Simulation summary

compound & symmetry & system & theory & remark & result \\
\hline
trigonal Y₃RuAl₃Sn₂ & P31m, trigonal & neutral Sn vacancy defect (VSn), supercell of 27 atoms & r2SCAN & - & density of states within about 0.4 eV of the Fermi level 0.369 states/eV per atom \\
tetragonal SrMgTiPt₂ (1 0 0) & I4̄m2, tetragonal & film thickness 4.3 Å & r2SCAN & - & density of states within about 0.2 eV of the Fermi level 0.999 states/eV per atom \\
Ba₄Ag₂N & - & (010) slab, film thickness ~12 Å, plane indexed on the ordered lattice & HSE06 & - & work function 2.13 eV \\
tetragonal Zr₄CN₃ & P4/mmm, tetragonal & - & PET-OMat-S (machine-learned potential) & - & formation energy -1.62 eV per atom \\
Ti6Al3C2N & P6322 & - & r2SCAN+rVV10 & - & density of states within about 0.4 eV of the Fermi level 0.391 states/eV per atom \\
tetragonal Zr₂WGe₂ & P4/mbm, tetragonal & Ta on the Zr site (TaZr), site fraction 1/12 & mBEEF & doubtful: it includes the strain energy of another functional's geometry & substitution energy 1.33 eV \\
orthorhombic Ta₅Nb₃W₈ & Cmm2, orthorhombic & Hf on the Ta site (HfTa) (site 5 of 5), 6.67% Hf-doped & PBEsol & - & density of states within about 0.4 eV of the Fermi level 0.778 states/eV per atom \\
tetragonal Cs₂NaLaBr₄Cl₂ & I4/mmm, tetragonal & - & HSE06@PBE & - & calculated band gap 5.79 eV \\
monoclinic Ag₄Al & C2/m, monoclinic & - & r2SCAN & - & density of states within about 0.4 eV of the Fermi level 0.269 states/eV per atom \\
stannite Cu₂ZnSiTe₄ & I4̄2m, tetragonal & Zr on the Zn site (ZrZn), site fraction 1/5 & r2SCAN & - & lattice constant a 6.033 Å; lattice constant c 11.87 Å; mean distance from the doped site to its 4 nearest neighbours 2.776 Å; change in volume per atom 1.642 % \\
InGaO₃ II & - & P on the Ga site (PGa), site fraction 1/6 & vdW-DF3-opt2 & - & substitution energy 2.61 eV \\
tetragonal AgCu₂VSe₄ & P4̄2m, tetragonal & neutral antisite Ag on the vanadium sublattice (Ag_V), supercell of 32 atoms & optB88-vdW & doubtful: the moment doesn't fit the electron count, so bands are partly filled on this k-mesh & net spin moment of the cell 0.962 μB; largest spin moment on one atom 0.126 μB \\
TiMnO4 & Cccm & neutral Ti-on-Mn antisite, 36-atom cell, from the pure elements & r2SCAN & - & formation energy -3.72 eV \\
cubic ScZrPtPd (1 1 0) & F4̄3m, cubic & film thickness 9.3 Å & r2SCAN & - & density of states within about 0.2 eV of the Fermi level 0.826 states/eV per atom \\
Pt4Te3Se5 & Pm & - & MS1 & doubtful: it includes the strain energy of another functional's geometry & energy of mixing from PtTe2 and PtSe2 in the Pnma structure 4.886 meV/atom \\
monoclinic Hf₂ZrS₂Se₄ & C2/m, monoclinic & - & GLLB-SC & doubtful & mean electron effective mass 0.55 electron masses \\
monoclinic Ti₆Ni₂N (1 1 0) & C2/m, monoclinic & film thickness 11.4 Å & r2SCAN & - & surface energy 2.39 J/m² \\
tetragonal ScTa₄Fe₅ & P4/mmm, tetragonal & - & PET-OMat-S (machine-learned potential) & - & elastic constant C44 64.76 GPa; Poisson's ratio (Hill average) 0.334; longitudinal speed of sound in a polycrystal 4.758 km/s; transverse speed of sound in a polycrystal 2.378 km/s; elastic Debye temperature 325.5 K \\
Ba8Ir4CuAu3 & R3m & - & optPBE-vdW & doubtful: it includes the strain energy of another functional's geometry & energy of mixing from Ba2IrCu and Ba2IrAu in the R3m structure -1.086 meV/atom \\
rhombohedral Co₂PtNi₂ (101̄1) & R3̄m, rhombohedral & film thickness 8.9 Å & r2SCAN+rVV10 & - & work function 4.83 eV \\
tetragonal Li₂InGaSe₄ & I4̄, tetragonal & neutral In vacancy defect (VIn), supercell of 40 atoms & mBJ & - & net spin moment of the cell 1 μB; largest spin moment on one atom 0.146 μB \\
Hf3TaMn4 & P4/mmm & - & PET-OMat-S (machine-learned potential) & without LO-TO splitting & highest zone-center phonon frequency 242 cm⁻¹ \\
monoclinic Sr₃In₂As₄ & C2/m, monoclinic & - & SevenNet-l3i5 (machine-learned potential) & - & shear modulus (Hill average) 17.04 GPa; Young's modulus (Hill average) 43.21 GPa; Poisson's ratio (Hill average) 0.268; longitudinal speed of sound in a polycrystal 3.420 km/s; transverse speed of sound in a polycrystal 1.927 km/s; elastic Debye temperature 201.4 K \\
TiMoGe4 & C2/m & Sc substituting for Ti, 1 in 6 & PBEsol & - & substitution energy 0.26 eV \\
Cs2TcBr6 & - & (110) film, about 11 Å thick (on the ordered crystal's own axes), with Cl for the outermost Br & PBEsol & - & mean distance to the nearest neighbour 2.699 Å; height between the outermost atoms 10.46 Å; distance from a replaced site to the nearest atom of the rest of the film 2.331 Å \\
Hf4SeS & Amm2 & - & PET-OMat-S (machine-learned potential) & - & volume 20.3 Å³ per atom \\
BaSrTe2 & R3m & - & r2SCAN & - & volume 40.9 Å³ per atom \\
LaSe2 & C2/m & As substituting for Se (4-fold site), 1 in 20 & PBEsol & - & lattice constant a 7.205 Å; lattice constant b 13.68 Å; lattice constant c 4.279 Å; mean distance from the doped site to its 4 nearest neighbours 2.996 Å; change in volume per atom -0.085 % \\
tetragonal Co₄Pt₄Ni (1 0 0) & I4/mmm, tetragonal & film thickness 7.9 Å & PBEsol+SOC & - & density of states within about 0.2 eV of the Fermi level 1.216 states/eV per atom; largest spin moment on one atom 1.973 μB; largest orbital moment on one atom, in size 0.119 μB \\
tetragonal Nb₂RuIr₉ & P4/mmm, tetragonal & - & PBEsol & - & density of states within about 0.4 eV of the Fermi level 0.727 states/eV per atom \\
tetragonal YPdBC (1 0 0) & P4/nmm, tetragonal & film thickness 11.1 Å & r2SCAN & - & work function 3.60 eV \\
hexagonal Hf₂S & P6₃/mmc, hexagonal & Sb on the Hf site (SbHf), site fraction 1/16 & LDA & - & density of states within about 0.4 eV of the Fermi level 0.518 states/eV per atom \\